Calculated properties

When Br<sub>6</sub>LaLiNa<sub>2</sub> in R3 is calculated with r2SCAN+rVV10, the basal-plane hole effective mass is 6.9 m_0 and the effective hole mass along the crystallographic c axis is 3.6 m_0.
We ran r2SCAN+rVV10 on C18H16BrNO4 in P21 and found that its hole effective mass along b is 10 m_0.
When LiBaMoN3 in Cmcm is calculated with DFT-r2SCAN, the effective hole mass along the crystallographic c axis is 0.36 m_0, the a-axis hole effective mass is 1.9 m_0 and the hole effective mass along b is 2.8 m_0.
When InS in R-3m is calculated with DFT-r2SCAN, the basal-plane hole effective mass is 2.3 m_0 and the effective hole mass along the crystallographic c axis is 0.12 m_0.
When Cr<sub>2</sub>Rb<sub>3</sub>ScSe<sub>6</sub> in C2/m is calculated with r2SCAN+rVV10, the hole effective mass at 2° from the a axis is 0.93 m_0, the hole effective mass along b is 0.97 m_0 and the effective hole mass along a direction tilted 2° from the normal to the a–b plane is 5.6 m_0.
When Co<sub>3</sub>Cr<sub>8</sub>NiS<sub>16</sub> in R3m is calculated with DFT-r2SCAN, the basal-plane hole effective mass is 5.6 m_0 and the effective hole mass along the crystallographic c axis is 6.1 m_0.
When CsAlPo2 in C2/c is calculated with r2SCAN+rVV10, the hole effective mass at 4° from the a axis is 0.47 m_0, the effective hole mass along a direction tilted 4° from the normal to the a–b plane is 0.82 m_0 and the hole effective mass along b is 1.2 m_0.
We ran DFT-r2SCAN on Ba<sub>3</sub>O<sub>9</sub>WY<sub>2</sub> in Immm and found that its hole effective mass along b is 0.27 m_0.